We ran r2SCAN on cubic LiNb3O3 (Pm-3m, no. 221) (face: (1 0 0)) and found that its surface energy of the most stable (100) termination is 0.34 J/m2 and its work function of the most stable (100) termination is 2.24 eV.